DFT results

* SrTiO3/CaHf0.75Ti0.25O3 on SrTiO3(001): a dielectric-dependent hybrid+SOC hole barrier from the first layer into the second 0.550 eV, calculated first layer's gap 3.447 eV, calculated second layer's gap 5.098 eV
* copper gallium diselenide (110) on germanium (110): r2SCAN+rVV10 with HSE06 band edges (remark: this method missed its lab check) conduction offset (film less substrate) -0.18 eV
* β-(Al0.75In0.25)2O3/β-AlIn0.25Ga0.75O3 heterojunction, (−201) orientation, at the in-plane lattice constant of β-Al0.5Ga1.5O3: a dielectric-dependent hybrid+SOC (remark: this method failed a lab check: barrier for holes) hole barrier from the first layer into the second 0.048 eV
* O in place of P at the interface of TiN(001) on InP(001), 0.72×10¹⁴ per cm²: r2SCAN (remark: a nearly equal site gives another shift; the Fermi level reaches a band edge; an idealized interface; this method failed its lab check on Si and Ge) shift of the electron barrier (doped less clean) -0.07 eV